Computed values

| crystal | symmetry | system | functional | remark | result |
|---|---|---|---|---|---|
| Mo3ReS8 | P-6m2, #187 | -2.4% biaxial strain in the (0001) plane | PBE+D3(BJ) | - | density of states within about 0.4 eV of the Fermi level 0.219 states/eV per atom; energy relative to the unstrained cell 13.91 meV/atom; mean in-plane stress, positive in tension -5.783 GPa |
| Ti5SiC6 | P31m | - | r2SCAN | - | density of states within about 0.4 eV of the Fermi level 0.079 states/eV per atom |
| CuRu2P2I2 | F-43m, #216 | +1% uniaxial strain along [111], other dimensions held | RPBE | - | density of states within about 0.4 eV of the Fermi level 0.439 states/eV per atom |
| SbB7N8 | Pmm2, #25 | - | LDA | - | density of states within about 0.4 eV of the Fermi level 0.155 states/eV per atom |
| ZrNbN2 | P-6 | - | PBEsol | doubtful | density of states within about 0.4 eV of the Fermi level 0.441 states/eV per atom |
| TiTaWCo9 | P3m1, #156 | +1.2% uniaxial strain along [0001] | PBEsol | - | density of states within about 0.4 eV of the Fermi level 1.085 states/eV per atom; energy relative to the unstrained cell 2.284 meV/atom; uniaxial stress, positive in tension 5.577 GPa |
| Ca6CoPdTi2O12 | R32, #155 | - | PBEsol | doubtful: a missing or small moment may come from starting with too little spin, or none | density of states within about 0.4 eV of the Fermi level 0.382 states/eV per atom; spin polarisation near the Fermi level -34.74 %; largest spin moment on one atom 2.577 μB |
| HfPdPb | Cmcm, #63 | at 10 GPa | r2SCAN | doubtful: the average over energy may be far from the value at the Fermi level itself, and can even change the other way | density of states within about 0.4 eV of the Fermi level 0.541 states/eV per atom |
| Ti3Ta2NbC6 | P3m1, #156 | +2.4% biaxial strain in the (0001) plane, other dimensions held | PBEsol | - | density of states within about 0.4 eV of the Fermi level 0.304 states/eV per atom; energy relative to the unstrained cell 25.84 meV/atom; mean in-plane stress, positive in tension 15.62 GPa |
| Sc4Co7Ge6 | Im-3m, #229 | +0.8% uniaxial strain along [111] | PBEsol | - | density of states within about 0.4 eV of the Fermi level 0.591 states/eV per atom |
| TiTa2NbAl12 | Pmmm, #47 | - | PBE | - | density of states within about 0.4 eV of the Fermi level 0.247 states/eV per atom |
| InBiSe | P3m1, #156 | - | PBE+D3(BJ) | - | density of states within about 0.4 eV of the Fermi level 0.549 states/eV per atom |
| Si6Ge3CSn2 | Cm | - | SCAN | - | density of states within about 0.4 eV of the Fermi level 0.098 states/eV per atom |
| TaTi3Zn2Si2 | Fmm2 | - | optB88-vdW | - | density of states within about 0.4 eV of the Fermi level 0.644 states/eV per atom |
| PbSiCSn | P3m1, #156 | - | PBEsol | - | density of states within about 0.4 eV of the Fermi level 0.361 states/eV per atom |
| Sr2Hf2Pb2Bi | Cc, #9 | - | PBE | - | density of states within about 0.4 eV of the Fermi level 0.732 states/eV per atom |
| Ba2YCu3O8 | P4/mmm, #123 | at 8 GPa | AM05 | - | density of states within about 0.4 eV of the Fermi level 0.480 states/eV per atom |
| WMoSi4 | Cmme | - | PBEsol | - | density of states within about 0.4 eV of the Fermi level 0.119 states/eV per atom |
| Cu3V2Sb4 | P6_3/mmc, #194 | -2.25% uniaxial strain along [1-100], other dimensions held | RPBE | - | density of states within about 0.4 eV of the Fermi level 0.487 states/eV per atom; energy relative to the unstrained cell 5.230 meV/atom; uniaxial stress, positive in tension -3.882 GPa |
| LiCo6P4 | P-6m2, #187 | - | WC | - | density of states within about 0.4 eV of the Fermi level 0.593 states/eV per atom |
| Zr3NbMo2N6 | Cm, #8 | - | LDA | - | density of states within about 0.4 eV of the Fermi level 0.269 states/eV per atom |
| HfTi2VO8 | P-4m2, #115 | +3.6% biaxial strain in the (001) plane | PBEsol | - | density of states within about 0.4 eV of the Fermi level 0.291 states/eV per atom; spin polarisation near the Fermi level 76.85 %; largest spin moment on one atom 0.842 μB; mean in-plane stress, positive in tension 10.34 GPa |
| K3W4O12 | Im-3m, #229 | - | PBE | - | density of states within about 0.4 eV of the Fermi level 0.176 states/eV per atom |
| Ga7AsSb6 | R3m, #160 | - | r2SCAN | doubtful | density of states within about 0.4 eV of the Fermi level 0.024 states/eV per atom |
| B8N5P3 | P3m1 | - | r²SCAN+D3(BJ) | - | density of states within about 0.4 eV of the Fermi level 0.120 states/eV per atom |
| Al | R-3m | - | rSCAN | - | density of states within about 0.4 eV of the Fermi level 0.213 states/eV per atom |
| Mn5CdS | P4/mmm, #123 | on the lattice of Mn5CdSe | LDA | - | density of states within about 0.4 eV of the Fermi level 0.843 states/eV per atom; largest spin moment on one atom 3.866 μB |
| CuV2Se4 | Fd-3m, #227 | on the lattice of CuCr2Se4 | PBEsol | doubtful | density of states within about 0.4 eV of the Fermi level 0.758 states/eV per atom; spin polarisation near the Fermi level 77.14 % |
| La5In3 | P6_3/mcm, #193 | - | RPBE | - | density of states within about 0.4 eV of the Fermi level 1.521 states/eV per atom |
| PtPdTeSe3 | Pc, #7 | +3% biaxial strain in the (001) plane, other dimensions held | rev-vdW-DF2 | - | density of states within about 0.4 eV of the Fermi level 0.255 states/eV per atom; energy relative to the unstrained cell 14.08 meV/atom; mean in-plane stress, positive in tension 3.103 GPa |
| Nb6CP5 | P2/m | at 6 GPa | PBEsol | - | density of states within about 0.4 eV of the Fermi level 0.557 states/eV per atom |
| KCo2In9 | P6/mmm, #191 | -3% biaxial strain in the (10-10) plane | PBEsol | - | density of states within about 0.4 eV of the Fermi level 0.295 states/eV per atom; energy relative to the unstrained cell 15.75 meV/atom; mean in-plane stress, positive in tension -3.698 GPa |